Calculations on Si in Ge(001) at +1% strain under Bi at Δμ = −0.04 eV with LDA yield a surface formation energy of 0.473 J/m^2, a clearing threshold in Δμ of -0.631 eV, an average surface stress f of -0.169 N/m, a distance in μ from phase coexistence of 0.59 eV and an E_seg of 0.0876 eV.
Calculations on As incorporated in Si(001) at ε = +4% under Br exposure with Δμ(Br) = −0.49 eV with DFT (r2SCAN) yield a surface formation energy of 0.782 J/m^2, a clearing threshold in Δμ of -1.12 eV, an average surface stress f of 0.125 N/m and a distance in μ from phase coexistence of 0.58 eV.
Calculations on alpha-UO3 (space group P-3m1) with r2SCAN, for its lowest face yield a γ_s of 0.42 J/m^2 and a surface IP of 7.83 eV.
With LDA, we obtain for P incorporated in Ge(001) at ε = +3% under Te exposure with Δμ(Te) = −0.15 eV a surface formation energy of 0.597 J/m^2, a clearing threshold in Δμ of -0.619 eV, an average surface stress f of 0.0159 N/m, a distance in μ from phase coexistence of 0.47 eV and an E_seg of 0.148 eV.
With r2SCAN+rVV10, for its lowest face, we obtain for hexagonal Y2Ni2I (space group P-6m2) a γ_s of 0.59 J/m^2 and a workfunction ϕ of 3.78 eV.
Calculations on rock-salt ScSb (space group Fm-3m) with BEEF-vdW, for its lowest face yield a γ_s of 0.57 J/m^2 and a workfunction ϕ of 4.43 eV.
With r2SCAN, for its lowest face, we obtain for monoclinic LiRhF4 (space group P21/c) a γ_s of 0.62 J/m^2 and a surface IP of 5.32 eV.
With r2SCAN, for its lowest face, we obtain for orthorhombic BaCuGe (space group Pnma) a γ_s of 0.54 J/m^2 and a workfunction ϕ of 2.28 eV.
With r2SCAN, for its lowest face, we obtain for tetragonal CsNdTi2O6 (space group P4/mmm) (remark: 4f levels left out) a γ_s of 0.30 J/m^2 and a surface IP of 4.13 eV.